Q: What does r2SCAN give for YAuIn2 (Cmcm)?
A: The interband ε2 (0.5 eV) is 25, the interband ε2 (0.75 eV) is 22, the interband ε2 (1 eV) is 32, the interband ε2 (1.25 eV) is 34, the interband ε2 (1.5 eV) is 31 and the interband ε2 (2 eV) is 27.

Q: What does r2SCAN give for ScMg2Pd2 (C2/m)?
A: The interband ε2 (3 eV) is 9.3 and the interband ε2 (5 eV) is 5.5.

Q: What does r2SCAN give for Na3Hg2 (P42/mnm)?
A: The interband ε2 (0.5 eV) is 93, the interband ε2 (0.75 eV) is 42, the interband ε2 (1 eV) is 20, the interband ε2 (1.25 eV) is 12, the interband ε2 (1.5 eV) is 6.6 and the interband ε2 (2 eV) is 3.2.

Q: What does r2SCAN give for Ta2Nb3Al (Cmmm)?
A: The interband ε2 (3 eV) is 13 and the interband ε2 (5 eV) is 15.